compound & space group & system & method & density of states within about 0.4 eV of the Fermi level [states/eV per atom] \\
\hline
cubic Pa$_3$Sb$_4$ & I$\bar{4}$3d & $\mathrm{Zr_{Pa}}$ defect, 16.7% Zr substitution & DFT (r2SCAN) & 1.912 \\